First-principles data

- NbCoTe2 (Cmce), freestanding sheet, number of layers: 1: rVV10 electron work function 4.53 eV